First-principles data

## TiNbO₄ in Pmn2₁
MACE-MPA-0 (machine-learned potential) results
minimum optical phonon frequency ω_min at the Γ point (imaginary modes negative): 45.68 cm^-1